DFT results

Q: What does r²SCAN give for As5Fe3NiSb3 (space group Pm, monoclinic)?
A: The net spin moment is 0.2 μ_B/atom.

Q: What does GGA-PBEsol give for a film, in (001) orientation, of NiO (around 8 Å in thickness) (remark: not the ground state)?
A: The net spin moment is 0.8 μ_B/atom.

Task: estimate the DFT-LDA result for the (100) surface of CaMnSi (space group P4/nmm) (5.9 Å film).
Answer: net spin moment 0.6 μ_B/atom

Q: What does DFT-LDA give for the (001) surface of B20 MnSi (space group P213) (6.7 Å film)?
A: The net spin moment is 0.8 μ_B/atom.